| compound | case | theory | remark | result |
|---|---|---|---|---|
| layered hexagonal AlN alloyed with Mg and Si (8.33% and 8.33% of the cation sublattice, respectively), flat layers imposed | clamped to the wurtzite phase's (0001) plane at +1% biaxial strain, one quasi-random Al40Mg4Si4N48 cell | LDA | not checked against measurements | lattice parameter a 3.125 angstrom; unit-cell parameter c 4.303 angstrom |
| polar orthorhombic (Pca21) HfO2 with Y on 3.12% of the cation sites and H on 1.56% of the anion sites | stress-free, one quasi-random Hf31YO63H cell | r²SCAN | not checked against measurements | lattice parameter a 5.251 angstrom; cell length b 5.037 angstrom; unit-cell parameter c 5.069 angstrom |